Simulation summary

According to HSEsol, a (0001) surface slab of Co3Nb (thickness ~14 Å, Cu replacing the outermost Co atoms) has a calculated bandgap energy of 0.00 eV. According to HSE06, PdNiCs2C4N4Br2 (I4/mmm, tetragonal) has a calculated bandgap energy of 2.85 eV. In the lab, bulk Cu0.75Ni0.25 (alloy, Fm-3m) shows a band gap of 0 eV (metallic, no gap). At the HSE06 level, the (1 1 0) surface plane of Cu3Ni (P4/mmm, tetragonal) (slab thickness = 7.1 Å) shows a calculated bandgap energy of 0.00 eV. According to HSE06, the (100) surface of MoCoNi2Si5 (Imm2) (3.8 Å film) has a calculated bandgap energy of 0.00 eV. At the HSE06 level, a (111) surface slab of MoO2 (thickness ~8 Å, Se replacing the outermost O atoms) (remark: doubtful: the run may have ended in a false, metastable or unconverged electronic or spin state) shows a calculated bandgap energy of 0.83 eV. At the HSE06 level, the (1 0 0) surface plane of Ni3Ta2 (P4/nmm, tetragonal) (slab thickness = 4.7 Å) shows a calculated bandgap energy of 0.00 eV. According to evGW0@r²SCAN, Mg2MnI3Br3 (P1) has a calculated bandgap energy of 5.24 eV. According to WC, the (1 1 0) surface plane of GaPdZr2 (P4/mmm, tetragonal) (slab thickness = 4.3 Å) has a calculated bandgap energy of 0.00 eV. According to SOGGA, the (110) surface of BaY4In5 (P4/mmm) (10.7 Å film) has a calculated bandgap energy of 0.00 eV. According to HSE06, GaAlK2Se4 (C2, monoclinic) has a calculated bandgap energy of 3.58 eV. At the r²SCAN level, Ga3NiRu2 (P4/mmm, tetragonal) shows a calculated bandgap energy of 0.00 eV. According to HSEsol, the (1 0 0) surface plane of Ta8Ti (I4/mmm, tetragonal) (slab thickness = 19.6 Å) has a calculated bandgap energy of 0.00 eV.